compound, symmetry, system, functional, remark, result, observed
L10 NiFe, P4/mmm, -, r2SCAN+rVV10, -, DOS within ~0.4 eV of EF 0.608 states/eV per atom; spin polarization ratio near the Fermi energy -58.20 %; max. atomic spin moment ms 2.946 μB; mL (most magnetic element) 0.044 μB, "Fe0.5Ni0.5 (alloy, Fm-3m): ordered moment = 2.6 μB (for Fe, neutron diffraction and magnetometry)"
CoCu7, "P21/m, monoclinic", -, r2SCAN meta-GGA, -, computed bandgap 0.00 eV, -
Ir2Si, "Pnma, orthorhombic", "(100) surface, 10.5 Å slab", HSE06 hybrid DFT, -, computed bandgap 0.00 eV, -
La5In3, "I4/mcm, tetragonal", -, DFT (PBEsol), -, DOS within ~0.4 eV of EF 1.189 states/eV per atom; G_VRH 15.78 GPa; Hill-averaged Young's modulus 42.37 GPa; elastic tensor component C11 77.68 GPa; elastic tensor component C12 34.87 GPa; elastic tensor component C13 31.27 GPa, -
Cs2Po5, "C2/m, monoclinic", "(001) surface, 5.3 Å slab", vdW-DF-C09, -, VBM depth below vacuum 2.99 eV, -
NaVF4, "P21/c, monoclinic", "(001) surface, 3.7 Å slab", PBEsol+DMFT, -, largest local d moment surviving at long times in the paramagnet 1.966 μB; largest instantaneous d-shell magnetic moment 2.091 μB, -
TaFe2Al, "P4/mmm, tetragonal", "Si substitutional on Al (Si(Al)), 1 out of 8", r2SCAN meta-GGA, "doubtful: the moment doesn't fit the electron count, so bands are partly filled on this k-mesh", net magnetic moment of the simulation cell (spin only) 0.762 μB; max. atomic spin moment ms 0.107 μB, -
Cd3HgSSe3, Amm2, -, MACE-MPA-0 (machine-learned potential), -, mean atomic volume 29.5 Å3/atom, -
Mo3Zn2N, "P4132, cubic", -, r2SCAN+D3(BJ), -, formation energy per atom -0.23 eV atom⁻¹, -
Mn5Ga6, "Immm, orthorhombic", "(001) surface, 11.8 Å slab", r2SCAN meta-GGA, -, DOS within ~0.2 eV of EF 0.505 states/eV per atom; spin polarization ratio near the Fermi energy -31.59 %; max. atomic spin moment ms 3.991 μB, -
2H-WS2, "P63/mmc, hexagonal", "La substitutional on W (La(W)), 1 out of 8", r2SCAN+D3(BJ), "doubtful: the moment doesn't fit the electron count, so bands are partly filled on this k-mesh", net magnetic moment of the simulation cell (spin only) 2.875 μB; max. atomic spin moment ms 0.427 μB, -
PbCdSn2S4, "Pm, monoclinic", -, DFT-LDA, "doubtful: the k-points may have missed a band edge, or a crossing of bands", computed HOMO-LUMO gap 0.085 eV, -
Ba3Ga2Ge2, "Immm, orthorhombic", "(010) surface, 12.4 Å slab", HSE06 hybrid DFT, -, computed bandgap 0.00 eV, -
1T-Ta2CS2, "P-3m1, trigonal", "freestanding sheet, 3L", r2SCAN+rVV10, -, electron work function 5.54 eV, -
Mg2Pt9Sb, "P4/mmm, tetragonal", "neutral vacancy on the Mg sublattice (V(Mg)), 24-atom supercell, elemental reference states", HSE06 hybrid DFT, doubtful: it includes the strain energy of another functional's geometry, formation energy 3.80 eV, -
Al6PAs3Sb2, "Pm, monoclinic", -, PET-MAD-S 1.6 (machine-learned potential), -, G_VRH 36.02 GPa; Hill-averaged Young's modulus 90.56 GPa; Poisson's ratio νH in the Hill approximation 0.257; empirically estimated Vickers hardness 5.440 GPa, -
ScHf2Zr4Ti, "P4/mmm, tetragonal", "vanadium substitutional on Ti, 1 out of 4", r2SCAN meta-GGA, "doubtful: the cells may be in different spin or electronic states, so their differences needn't come from the stated change", net magnetic moment of the simulation cell (spin only) 1.222 μB, -
BaYSe2F, P4/mmm, "In substituting for Y, 1 in 8", PET-OMAD-S (machine-learned potential), -, ΔE_sub 4.49 eV, -
ferroelectric LiTaO3, -, "Se substitutional on O (Se(O)), 1 out of 24", MACE-MPA-0 (machine-learned potential), -, ΔE_sub 6.22 eV, -
V5Au, "Cmmm, orthorhombic", "neutral vacancy on the Au sublattice (v(Au)), 24-atom host supercell, Au-rich regime", HSE06 hybrid DFT, doubtful: it includes the strain energy of another functional's geometry, formation energy 2.65 eV, -
In6Ga2N5As3, "P3m1, trigonal", "neutral vacancy on the In sublattice (V(In)) (site 3 of 6), calculated in a cell of 48 atoms", DFT (PBEsol), -, DOS within ~0.4 eV of EF 0.244 states/eV per atom, -
Ti3Ir2NiGa2Si, "Amm2, orthorhombic", -, r2SCAN meta-GGA, -, mean atomic volume 14.3 Å3/atom, -
Y3In3Ga2N8, Pm, "neutral N vacancy (site 5 of 8), 32-atom cell, from the pure elements", r2SCAN+D3(BJ), -, formation energy 2.14 eV, -
SC16 GaAs, -, "(001) surface, 3.5 Å slab", HSE06 hybrid DFT, -, conduction band minimum below the vacuum level 3.53 eV, GaAs (F-43m): electron affinity = 4.07 eV (p-type)